Simulation summary

* HfAg2LiNaS4 [P-42m], -1% biaxial strain in the (001) plane: GGA-PBEsol minimum optical phonon frequency ω_min at the Γ point (imaginary modes negative) 41.41 1/cm, average ε∞ 4.585, long-wavelength refractive index n∞ averaged over polarisation directions 2.141, optical anisotropy Δn (ne − no) -0.216
* AgZnPO4 (silver zinc phosphate) [I-4]: HSE computed VBM–CBM gap 3.8 eV
* CaSb2S3O [Cm]: GGA-PBEsol minimum optical phonon frequency ω_min at the Γ point (imaginary modes negative) -78.83 1/cm, average ε∞ 7.477, long-wavelength refractive index n∞ averaged over polarisation directions 2.734
* Ti3ZrSi2Ge2 [Pm]: GGA-PBEsol minimum optical phonon frequency ω_min at the Γ point (imaginary modes negative) 123.0 1/cm, EPC constant λ 0.146, electronic mean free path at T = 300 K 13.86 nm